According to r²SCAN, LaIrGeN [P4/nmm] has an absolute value of the nuclear quadrupole coupling constant of iridium of 235 MHz, a highest pure quadrupole resonance frequency of iridium of 117 MHz, a Vzz at the Ge nucleus of -0.06 ×10²¹ V/m², an absolute value of the nuclear quadrupole coupling constant of germanium of 0.265 MHz and a highest pure quadrupole resonance frequency of germanium of 0.044 MHz.
At the r2SCAN+U+rVV10 level, monoclinic manganese gold bromide MnAuBr₆ [C2/m, no. 12] shows an absolute value of the nuclear quadrupole coupling constant of gold of 61.4 MHz and a highest pure quadrupole resonance frequency of gold of 30.7 MHz.